First-principles data

Q: What does hybrid DFT (HSE06) give for a Cu–Y defect pair (Cu(i)–Y(Hf)) in monoclinic HfO2 (space group P2_1/c) (lowest-energy structure taken separately for each charge) (remark: not checked against measurements)?
A: The hydrostatic strain-induced shift in formation energy for charge state q = +2 at ΔV/V = -1.5%, with EF at the valence band maximum is 254 meV, the hydrostatic strain-induced shift in formation energy for charge state q = +2 at ΔV/V = +1.5%, with EF at the valence band maximum is -280 meV, the change in defect formation energy at -2% biaxial strain in the (001) plane for charge state +2, with the Fermi level at the VBM is 475 meV, the change in defect formation energy at +2% biaxial strain in the (001) plane for charge state +2, with the Fermi level at the VBM is -542 meV, the ΔEf (q = +2, EF = E_VBM) at -1% strain under uniaxial stress along [100] is 102 meV and the ΔEf (q = +2, EF = E_VBM) at +1% strain under uniaxial stress along [100] is -112 meV.

Q: What does hybrid DFT (HSE06) give for a Co dopant on a Hf site (Co(Hf)) in hafnon (HfSiO4) (lowest-energy structure taken separately for each charge) (remark: the supercell may bias an open shell's anisotropy; not checked against measurements)?
A: The ΔEf (q = 0) at a hydrostatic volume change ΔV/V0 = -1.5% is -75 meV, the ΔEf (q = 0) at a hydrostatic volume change ΔV/V0 = +1.5% is 58 meV, the formation energy at -2% (001) biaxial strain relative to the unstrained crystal, q = 0 is -294 meV, the formation energy at +2% (001) biaxial strain relative to the unstrained crystal, q = 0 is 136 meV, the change in defect formation energy at -1% strain under uniaxial stress along [100] for charge state 0, most favorable orientation is -83 meV and the change in defect formation energy at +1% strain under uniaxial stress along [100] for charge state 0, most favorable orientation is 20 meV.

Task: estimate the hybrid DFT (HSE06) result for a Ta–Cl defect pair (Ta(Zr)–Cl(O)) in monoclinic ZrO2 (space group P2_1/c) (lowest-energy structure taken separately for each charge) (remark: the supercell may bias an open shell's anisotropy; not checked against measurements).
Answer: hydrostatic strain-induced shift in formation energy for charge state q = +1 at ΔV/V = -1.5%, with EF at the valence band maximum 19 meV, hydrostatic strain-induced shift in formation energy for charge state q = +1 at ΔV/V = +1.5%, with EF at the valence band maximum -73 meV, change in defect formation energy at -2% biaxial strain in the (001) plane for charge state +1, with the Fermi level at the VBM 347 meV, change in defect formation energy at +2% biaxial strain in the (001) plane for charge state +1, with the Fermi level at the VBM -357 meV, ΔEf (q = +1, EF = E_VBM) at -1% strain under uniaxial stress along [100] -25 meV and ΔEf (q = +1, EF = E_VBM) at +1% strain under uniaxial stress along [100] 12 meV

Q: What does hybrid DFT (HSE06) give for a Be–Al defect pair (Be(C)–Al(C)) in cubic diamond (C) (lowest-energy structure taken separately for each charge)?
A: The hydrostatic strain-induced shift in formation energy for charge state q = +1 at ΔV/V = -1.5%, with EF at the valence band maximum is 410 meV, the hydrostatic strain-induced shift in formation energy for charge state q = +1 at ΔV/V = +1.5%, with EF at the valence band maximum is -406 meV, the formation energy relative to the unstrained crystal at -2% biaxial strain in the (001) plane, most stable orientation, defect charge +1, Fermi energy at the valence band edge is 1061 meV, the formation energy relative to the unstrained crystal at +2% biaxial strain in the (001) plane, most stable orientation, defect charge +1, Fermi energy at the valence band edge is -742 meV, the ΔE_form (-1% strain, uniaxial stress ∥ [110], q = +1, EF at VBM, most stable orientation) is 204 meV and the ΔE_form (+1% strain, uniaxial stress ∥ [110], q = +1, EF at VBM, most stable orientation) is -259 meV.

Q: What does hybrid DFT (HSE06) give for a vacancy–Y defect pair (v(Al)–Y(Al)) in sapphire (Al2O3) (lowest-energy structure taken separately for each charge) (remark: not checked against measurements)?
A: The hydrostatic strain-induced shift in formation energy for charge state q = -1 at ΔV/V = -1.5%, with EF at the valence band maximum is 383 meV, the hydrostatic strain-induced shift in formation energy for charge state q = -1 at ΔV/V = +1.5%, with EF at the valence band maximum is -397 meV, the change in defect formation energy at -2% biaxial strain in the (001) plane for charge state -1, with the Fermi level at the VBM is 400 meV, the change in defect formation energy at +2% biaxial strain in the (001) plane for charge state -1, with the Fermi level at the VBM is -793 meV, the ΔE_form (-1% strain, uniaxial stress ∥ [100], q = -1, EF at VBM, most stable orientation) is -15 meV and the ΔE_form (+1% strain, uniaxial stress ∥ [100], q = -1, EF at VBM, most stable orientation) is -217 meV.